Simulation summary

At the rev-vdW-DF2//r2SCAN+rVV10 level, the reaction Ru(acac)2(CO)2 → Ru(acac)(CO)2* + acac* (Ru(acac)2(CO)2 = bis(acetylacetonato)dicarbonylruthenium) at a full inhibitor layer of (dimethylamino)trimethylsilane (bound by SiMe3(NMe2) → SiC5H14N* + ½ H2; 1.9 per nm²) on clean (0001) surface of ruthenium (slab cell with a surface area of 1.57 nm²) (remark: not checked against measurements; from a constrained structure, not a true saddle; the inhibitors move aside, over an unknown barrier) shows a saddle-point energy relative to the isolated reactants of 0.25 eV, an E_a from the adsorbed state of 1.08 eV and a ΔE_TS, inhibited minus uninhibited surface, each at its best site of 2.97 eV.
At the HSE06-D3(BJ)//r2SCAN+rVV10 level, the reaction O-H* + MoCl5 → O-MoCl4* + HCl at a full inhibitor layer of methanesulfonic acid (bound by MeSO3H + OH* → CH3SO3* + H2O; 3.4 per nm²), less one molecule per cell, on amorphous SiO2 with 4.1 OH/nm² (slab cell with a surface area of 1.45 nm²) (remark: not checked against measurements; an unconfirmed saddle; one patch of a glass that a learned potential made; the slab has a lower form) shows a saddle-point energy relative to the isolated reactants of 0.84 eV, an E_a from the adsorbed state of 1.84 eV and a ΔE_TS, inhibited minus uninhibited surface, each at its best site of 1.34 eV.
According to r2SCAN+rVV10, the reaction Ta(NtBu)(NMe2)3 → Ta(NtBu)(NMe2)2* + NMe2* (Ta(NtBu)(NMe2)3 = (tert-butylimido)tris(dimethylamido)tantalum) at a full inhibitor layer of (dimethylamino)trimethylsilane (bound by SiMe3(NMe2) → SiC5H14N* + ½ H2; 2.0 per nm²) on clean (110) surface of tungsten (slab cell with a surface area of 1.48 nm²) (remark: not checked against measurements; the inhibitors move aside, over an unknown barrier) has a saddle-point energy relative to the isolated reactants of 1.95 eV, an E_a from the adsorbed state of 2.69 eV, a ΔE_TS, inhibited minus uninhibited surface, each at its best site of 6.27 eV and a ΔE_r for forming the adsorbed products from the non-interacting reactants of 1.55 eV.